Simulation summary

SnHfO4 [P21/m] by DFT-PBEsol => average nearest-neighbor distance at the 5-coordinate Sn site 2.091 Å